Formula; System; Method; Remark; Result
low quartz (SiO2); C-C pair (C(Si)–C(O)), charge 0, atom: C with 1 C at 1.36 Å, 1 O at 1.40 Å and 1 Si at 1.88 Å, part of the defect; r²SCAN ΔSCF; such values missed their lab check; "ΔEB(C 1s) relative to C_Si (q = 0) -6.88 eV; initial-state C 1s binding-energy shift with respect to the C_Si defect with charge 0 -5.94 eV; final-state screening term in ΔEB(C 1s) relative to C_Si(q = 0) -0.94 eV"
hydroxylated m-HfO2(-111) with terminal and bridging OH coverages of 2.3 and 2.3 nm⁻²; "C atom (in C7H11HfN; bonded to 3 H and N; one of 2 alike) of the adsorbed product of the step O-H* + O-Hf(C5H5)(NMe2)2* → (O)2Hf(C5H5)(NMe2)* + HNMe2 (earlier: HfCp(NMe2)3 binds at O-H and loses NMe2 as HNMe2), 0.76 nm⁻² coverage"; r²SCAN ΔSCF on r²SCAN+rVV10 geometries; "not checked against measurements; the product may have lower forms"; "shift in C 1s core-electron binding energy (CEBE) from C coordinated to 3 H and one N in an isolated HfCp(NMe2)3 molecule -0.39 eV; C 1s XPS binding energy shift due to initial-state effects, relative to C attached to 3 H and N in HfCp(NMe2)3 precursor vapor 0.60 eV; final-state contribution to the C 1s core-level shift relative to C bonded to 3 H and N in gas-phase HfCp(NMe2)3 -0.99 eV"
bare Ir(111); "C atom (bonded to 2 H and 2 C; C-C 1.52 Å) of intact adsorbed BuSH, coverage 0.98 per nm²"; RPBE ΔSCF on r²SCAN+rVV10 geometries; not checked against measurements; core-level C 1s binding-energy shift (relative to C bonded to 2 H and 2 C in gaseous BuSH, 1.52 and 1.53 Å from its heavy neighbours, after adding the adsorbate-free surface's work function) -0.86 eV
amorphous InGaZnO4 surface at a coverage of 6.9 OH per nm²; "C atom (bonded to 3 H and N; one of 2 alike) of intact adsorbed HNMe2, 0.86 nm⁻² coverage"; PBEsol ΔSCF on r²SCAN+rVV10 geometries; "not checked against measurements; one small patch, and a learned potential made the glass; the surface is metastable, as it has a lower form"; core-level C 1s binding-energy shift (relative to C bonded to 3 H and N in gaseous HNMe2) -0.55 eV